formula & symmetry & system & method & calculated band gap [eV] \\
\hline
NbNaO₂S & P4/mmm & at 20 GPa & B3LYP+D3(BJ) & 2.12 \\